## In2Al2Se5S in C2, #5
PET-MAD-S 1.6 (machine-learned potential) results
transverse acoustic velocity vT in polycrystalline form: 2.361 km/s
elastic Debye temperature θD: 279.2 K